At the HSE06-D3(BJ)//r²SCAN+rVV10 level, the reaction In(PEt3)2* + 3 F* → In vacancy + InF3(PEt3)2(g) at a top In atom (originally bonded to 6 F) on InF3(01-12) (1.17 nm² cell) (remark: not checked against measurements; a state may be metastable; crowded by its periodic images) shows a desorption energy (E_des) of the etch product of 3.99 eV.
According to r²SCAN ΔSCF on r²SCAN+rVV10 geometries, a C atom (bonded to 3 H and N; one of 6 alike) of intact adsorbed ZrCp(NMe2)3 on distorted form of the adsorbate-free c-TaN(100) surface (coverage 0.65 × 10¹⁴ cm⁻²) (remark: its lab check passed, but had no case like this; the thin slab distorts; the surface is metastable, as it has a lower form; the slab is probably too thin, so it may be 0.4 eV off) has a C 1s core-level binding energy (CLBE, Fermi-level reference, aligned to one measured peak) of 286.14 eV.